According to r2SCAN, GeSi3 in C2/m has an atomic volume of 20.7 Å3/atom. At the r2SCAN level, InGaS3 in Cc shows an O2 uptake by weight in the first reaction step of 8.5 %. According to r2SCAN, MgCuZn3 in P3 has an atomic volume of 14.7 Å3/atom. According to r2SCAN, HfTa2O7 in C2/c has a mass per unit volume of 8.89 g/cm3, a formation energy with respect to competing phases of 11 meV atom⁻¹ and a cohesive energy of the solid of 7.51 eV atom⁻¹. According to G0W0 from HSE06, RbNaS2 in P-62m has a smallest direct quasiparticle gap from G0W0 on top of HSE06 of 4.20 eV and a smallest vertical gap relative to the band gap Eg, both from HSE06-based G₀W₀ of 0.27 eV. According to r2SCAN, Mg7Zn2Fe21O39N in Cm has a magnetization M of 1.07 Bohr magnetons per atom. According to r2SCAN+rVV10, MgWMo2Se6 in C2/m has a ΔHf of -0.74 eV atom⁻¹. At the r2SCAN+rVV10 level, CsRbCu4F12 in Pmn2_1 shows a magnetization M of 0.00 Bohr magnetons per atom.